Computed values

| Compound | Case | Theory | Remark | Initial-state chemical shift of the O 1s binding energy from its mean in the defect-free film [eV] | O 1s binding energy shift without final-state effects, relative to the same atom in the absence of the defect [eV] |
|---|---|---|---|---|---|
| amorphous InGaZnO4 of low density (5.53 g/cm³) | O atom (bonded to 2 In and 1 Ga; 3.48 Å from the defect) at interstitial H (charge -1; as a hydroxyl; nearest metals Zn at 2.3 Å, Zn at 2.4 Å, Ga at 3.0 Å, In at 3.0 Å and Zn at 3.0 Å) | DFT-r2SCAN | not checked against measurements; a learned potential made the glass; metals trap two of the electrons, and in HSE06 such forms are almost never as stable as charge +1; includes a lasting rearrangement of the glass; without the cell's charged background, about 0.2 eV higher per unit of positive charge; with the core hole its sign may differ | 0.29 | -0.24 |